Simulation summary

Q: What does r2SCAN give for Mg3Hg2Se5 [I-4m2] (+1.5% biaxial strain in the (001) plane)?
A: The electron band mass is 0.14 mₑ.